DFT results

In2Se4Zn (#111) / optB88-vdW+U / calculated band gap: 0.81 eV [measured: In2Se4Zn (phase not stated): band gap 1.82 eV (single crystal, photoelectric measurements)]